{"formula": "CsNdMgTe3", "sg": "Cmcm", "xc": "r2SCAN+rVV10", "a-axis electron effective mass [m₀]": 0.27, "electron effective mass along [001] [m₀]": 0.93, "electron mass parallel to the b-axis [m₀]": 1.5}
{"formula": "Ca2(SO4)2·H2O", "sg": "C2", "xc": "r²SCAN", "electron mass 9° off the c-axis [m₀]": 0.60, "effective mass of electrons in the plane perpendicular to that direction [m₀]": 0.58}
{"formula": "CsRbV2Br8", "sg": "R-3", "xc": "r2SCAN+U+rVV10", "electron eff. mass (ab plane) [m₀]": 16, "electron effective mass along [001] [m₀]": 19}
{"formula": "Ca3BiP", "sg": "C2/m", "xc": "r2SCAN+rVV10", "electron effective mass along [001] [m₀]": 0.67, "electron mass parallel to the b-axis [m₀]": 0.74, "conduction-band effective mass along the bc-plane normal [m₀]": 5.3}
{"formula": "C7H13NO2S2", "sg": "P2_1", "xc": "r2SCAN+rVV10", "electron mass parallel to the b-axis [m₀]": 4.0, "a-axis electron effective mass [m₀]": 5.1, "conduction-band effective mass normal to the (001) plane [m₀]": 16}
{"formula": "Ti2CoRhBi2", "sg": "Pm", "xc": "r²SCAN", "conduction-band effective mass at 2° from the a axis [m₀]": 1.7, "electron mass parallel to the b-axis [m₀]": 2.3, "me* at 2° from the ab-plane normal [m₀]": 7.7}
{"formula": "dreyerite (BiVO4)", "xc": "r²SCAN", "electron eff. mass (ab plane) [m₀]": 5.9, "electron effective mass along [001] [m₀]": 0.56}
{"formula": "PbReO4Cl", "sg": "Pmn2_1", "xc": "r²SCAN", "a-axis electron effective mass [m₀]": 3.1, "electron effective mass along [001] [m₀]": 5.2, "electron mass parallel to the b-axis [m₀]": 7.2}